gaseous W(iPr)F5 by PBE0-D3(BJ) => dipole moment 3.04 D, HOMO energy -8.58 eV, calculated HOMO-LUMO gap 4.87 eV, zero-point energy 277.6 kJ/mol, standard entropy at 298 K 449 J/(mol K), harmonic wavenumber of the strongest infrared band 684 cm-1
gaseous AlCl2(acac), acac: acetylacetonato by PBE0-D3(BJ) => dipole moment 7.28 D, HOMO energy -7.92 eV, calculated HOMO-LUMO gap 5.43 eV, zero-point energy 308.6 kJ/mol, standard entropy at 298 K 447 J/(mol K), harmonic wavenumber of the strongest infrared band 1593 cm-1
nitrogen–lanthanum neutral-atom pair in isolation, lowest-lying state found, taken as positive with the positive pole at La by scalar-relativistic r2SCAN => dipole moment (1.1 Å apart) 2.35 D, dipole moment (1.2 Å apart) 2.82 D, dipole moment (1.3 Å apart) 3.59 D, dipole moment (1.4 Å apart) 4.46 D, dipole moment (1.5 Å apart) 5.33 D
gaseous HfEt(NMe2)2, name: bis(dimethylamido)(ethyl)hafnium by ωB97M-V without VV10//ωB97X-D3(BJ) => dipole moment 1.04 D
cobalt–thallium neutral-atom pair in isolation, lowest-lying state found, taken as positive with the positive pole at Tl by scalar-relativistic r2SCAN => dipole moment (1.4 Å apart) -0.53 D, dipole moment (1.5 Å apart) -0.22 D, dipole moment (1.6 Å apart) 0.75 D, dipole moment (1.8 Å apart) 0.98 D, dipole moment (2 Å apart) 0.76 D, dipole moment (2.2 Å apart) 0.55 D
gaseous AlCl2(dmae), dmae: 2-dimethylaminoethoxo by PBE0-D3(BJ) => dipole moment 6.74 D, HOMO energy -7.75 eV, calculated HOMO-LUMO gap 7.21 eV, zero-point energy 394.5 kJ/mol, standard entropy at 298 K 432 J/(mol K), harmonic wavenumber of the strongest infrared band 561 cm-1
gaseous SnCl3(SH) by PBE0-D3(BJ) => dipole moment 1.68 D, HOMO energy -8.49 eV, calculated HOMO-LUMO gap 5.61 eV, zero-point energy 33.4 kJ/mol, standard entropy at 298 K 400 J/(mol K), harmonic wavenumber of the strongest infrared band 392 cm-1
gaseous TiMe by PBE0-D3(BJ) => dipole moment 1.95 D, HOMO energy -4.61 eV, calculated HOMO-LUMO gap 3.07 eV, zero-point energy 85.9 kJ/mol, standard entropy at 298 K 261 J/(mol K), harmonic wavenumber of the strongest infrared band 496 cm-1
gaseous SiH(CH3)2(OCHO) by ωB97X-D3(BJ) => dipole moment 1.24 D
boron–vanadium neutral-atom pair in isolation, lowest-lying state found, taken as positive with the positive pole at V by scalar-relativistic r2SCAN => dipole moment (1.4 Å apart) 5.35 D, dipole moment (1.5 Å apart) 5.64 D, dipole moment (1.6 Å apart) 5.93 D
gaseous Co(CH2CHCH2)(SiH2Cl)Cl(CO)2 by ωB97X-D3(BJ) (remark: a species has a lower, rearranged form) => dipole moment 4.64 D
gaseous CH3F by PBE0-D3(BJ) => dipole moment 1.78 D, HOMO energy -9.87 eV, calculated HOMO-LUMO gap 9.78 eV, zero-point energy 103.2 kJ/mol, standard entropy at 298 K 223 J/(mol K), harmonic wavenumber of the strongest infrared band 1090 cm-1
titanium–gallium neutral-atom pair in isolation, lowest-lying state found, taken as positive with the positive pole at Ga by scalar-relativistic r2SCAN => dipole moment (2 Å apart) -2.10 D, dipole moment (2.2 Å apart) -2.52 D
gaseous AuC10H17N2, the monomer of Au2(C10H17N2)2 (C10H17N2 has SMILES CC1(C)CC2CC(C)(C)[N-]C2=N1), from the crystal with space group Pbca, 4 formula units per primitive cell by rev-vdW-DF2 => dipole moment 2.66 D
nickel–selenium neutral-atom pair in isolation, lowest-lying state found, taken as positive with the positive pole at Se by scalar-relativistic r2SCAN => dipole moment (2 Å apart) -3.42 D
gaseous SiMe3(StBu), name: (tert-butanethiolato)trimethylsilane by ωB97M-V without VV10//ωB97X-D3(BJ) => dipole moment 1.58 D
gaseous GaMe2(OCH2CF3), name: dimethyl(2,2,2-trifluoroethoxo)gallium by ωB97M-V without VV10//ωB97X-D3(BJ) => dipole moment 2.90 D
chlorine–chromium neutral-atom pair in isolation, lowest-lying state found, taken as positive with the positive pole at Cr by scalar-relativistic r2SCAN => dipole moment (1.8 Å apart) 2.76 D, dipole moment (2 Å apart) 3.67 D
gaseous MoCl5(SH), name: pentachloro(sulfanyl)molybdenum by ωB97M-V without VV10//ωB97X-D3(BJ) => dipole moment 2.10 D
gaseous YI3, name: yttrium triiodide by ωB97M-V without VV10//ωB97X-D3(BJ) => dipole moment 0.02 D
gaseous Ru(cyclo[CHCHCHCHN])(OSi(OH)3) by ωB97X-D3(BJ) => dipole moment 0.41 D
gaseous SbH, name: antimony monohydride by ωB97M-V without VV10//ωB97X-D3(BJ) => dipole moment 0.21 D
gaseous NbCl4(OMe) by PBE0-D3(BJ) => dipole moment 4.08 D, HOMO energy -8.63 eV, calculated HOMO-LUMO gap 5.39 eV, zero-point energy 124.9 kJ/mol, standard entropy at 298 K 440 J/(mol K), harmonic wavenumber of the strongest infrared band 1188 cm-1
tellurium–lead neutral-atom pair in isolation, lowest-lying state found, taken as positive with the positive pole at Pb by scalar-relativistic r2SCAN => dipole moment (1.5 Å apart) -0.86 D, dipole moment (1.6 Å apart) -0.70 D, dipole moment (1.8 Å apart) -0.22 D, dipole moment (2 Å apart) 0.50 D, dipole moment (2.2 Å apart) 1.39 D, dipole moment (2.4 Å apart) 2.32 D